Simulation summary

At the r2SCAN shifted to the HSE06 gap level, Bi4 Ca1 O13 Si3 [P63, hexagonal] shows a direct-transition absorption onset at α = 1 × 10⁴ cm⁻¹ of 4.89 eV, a calculated absorption onset relative to the band gap of 0.17 eV, a direct-transition absorption onset at α = 10 × 10⁴ cm⁻¹ of 5.04 eV, an α_dir(589 nm) of 0.00 per μm and a photovoltaic efficiency limit of a 0.5 μm film from direct optical transitions of 0.0 %.
At the r2SCAN level, SrRhGa6 [P4/mmm] shows a G of 33.6 GPa, an E of 88.1 GPa, a transverse contraction ratio of 0.31, a density of 6.62 g/cc, a bulk modulus of 77.9 GPa and a universal elastic anisotropy index of 0.13.